Calculated properties

Si(100)-(2×1), with one H on each dimer atom, reaction Si-H* + Al(acac)3 → Si-Al(acac)2* + Hacac (ligand exchange on a hydrogen-ended surface), 1.18 nm² cell
functional: r2SCAN+rVV10
remark: its k-points omit Γ, so the gap may be too wide
energy of the slab's highest occupied state with respect to vacuum prior to reaction: -5.26 eV
lowest unoccupied eigenvalue of the slab prior to the step (E_vac = 0): -3.56 eV
highest occupied orbital energy E_HOMO of the reacted slab (vacuum level at zero, any gaseous product desorbed): -3.98 eV
position of the reacted slab's lowest empty electronic state relative to E_vac after release of any product gas: -2.29 eV